Computed values

Rb₂CuVSe₄ [Fddd, No. 70] by r2SCAN+rVV10 => energy above the ground-state hull 0.0 meV per atom, E_coh 3.76 eV/atom, density 4.35 g/cm3
Gd₂YTaO₇ [Cmcm, No. 63] by r²SCAN => site-averaged Gd spin moment (incl. induced contributions) 7 μ_B
Pd₄AgSb [C2/m, No. 12] by r²SCAN => E_f -0.25 eV/atom
Ag₄TeO₅ [C2/c, No. 15] by r²SCAN => atomic volume 13.7 A^3/atom
Mo2GaC MAX phase [P63/mmc] by r²SCAN => spectral width of the hyperbolic regime 0.00 eV, mean interband ε″ (800–2500 nm) 31
MgCrON [P4/mmm, No. 123] by HSE => calculated direct band gap 1.03 eV
Ca2Ag4Zn3In [P-4m2] by r²SCAN => electron occupation of the 4d subshell per silver atom 9.9, mean energy of the filled silver 4d states measured from the Fermi level -5.21 eV, electron occupation of the 3d subshell per zinc atom 10, mean energy of the filled zinc 3d states measured from the Fermi level -7.56 eV, electron occupation of the 5s subshell per indium atom 1.6, mean energy of the filled indium 5s states measured from the Fermi level -5.54 eV
CaCu₃Mn₂Ru₂O₁₂ [C2/m, No. 12] by r2SCAN+U => Bader partial charge averaged over Ca sites 1.62 e, Bader partial charge averaged over Cu sites 1.22 e, Bader partial charge averaged over Mn sites 1.90 e, Bader partial charge averaged over Ru sites 2.02 e, Bader partial charge averaged over O sites -1.09 e
Ni₂AsSe₂ [P6₃/mmc, No. 194] by r2SCAN+rVV10 => density of states at the Fermi level 0.43 per eV per atom
Sc₂ZrCuO [P4/mmm, No. 123] by r²SCAN => interband ε2 at 3 eV 8.8, interband ε2 at 5 eV 9.0
Pt₂GaSn [P2₁/m, No. 11] by r²SCAN => elastic constant C46 -4.8 GPa
6H-perovskite Ba₃ZnSb₂O₉ by r2SCAN shifted to the HSE06 gap => lowest photon energy with direct absorption coefficient α_dir ≥ 1 μm⁻¹ 4.50 eV, calculated onset–gap separation (E_onset − E_gap) 0.37 eV, lowest photon energy with direct absorption coefficient α_dir ≥ 10 μm⁻¹ 5.25 eV, α_dir(589 nm) 0.00 per μm, ideal solar cell efficiency for a 0.5 μm thick absorber with direct absorption only 0.0 %